Task: estimate the N12 result for a neutral Sb vacancy (site 1 of 2) in B5PAs2Sb2 (Imm2) (50-atom cell, from the pure elements) (remark: doubtful: it includes the strain energy of another functional's geometry).
Answer: defect formation enthalpy ΔHf 4.8 eV

Task: estimate the DFT-PBEsol result for a neutral Rh monovacancy in tetragonal PdRhTi4 (P4/mmm) (54-atom cell, from the pure elements).
Answer: defect formation enthalpy ΔHf 2.7 eV